Calculated properties

Ru(0001) (clean surface), Br atom (bonded to Ti, and to 3 Ru of the surface; one of 2 alike) of intact adsorbed TiBr4, at a coverage of 0.99/nm² / r2SCAN+rVV10 (remark: partly dissociated, with a bond stretched by over 18%) / bond length d(Br-Ti): 2.87 Å / distance from Br to the nearest surface Ru atom: 2.63 Å / d_max(Br–Ru) to the surface: 2.68 Å / height along the surface normal, measured from the adsorbate-free slab's topmost heavy atom: 2.2 Å